Computed values

r2SCAN with half a core hole gives an O atom (neighbours Ga at 1.77 Å (which has 3 O), In at 2.18 Å (5 O), In at 2.21 Å (5 O); 2.66 Å from the defect) at an O vacancy (charge +2; the missing O was bonded to 1 In, 1 Ga and 2 Zn; nearest metals Ga at 2.4 Å, In at 2.5 Å, Zn at 2.5 Å, Zn at 2.8 Å and Ga at 3.2 Å) in reduced-density amorphous InGaZnO4 (ρ = 5.53 g cm⁻³) (spectrum broadened by 1 eV, photon energies calibrated using the experimental ZnO peak) (remark: such values missed their lab check; a learned potential made the glass) an O K-edge onset energy (σ = 0.25 Mb) of 531.19 eV, an O K-edge XAS centroid (528–548 eV) of 538.48 eV, a X-ray absorption peak energy Ep (O K edge, 1st of 4 peaks) of 532.7 eV, an absorption peak position E_peak at the O K edge (peak 2 of 4) of 538.3 eV, a hν at O K-edge XAS peak 3 of 4 of 540.2 eV and an oxygen K-edge absorption peak energy (4th of 4 peaks) of 545.5 eV.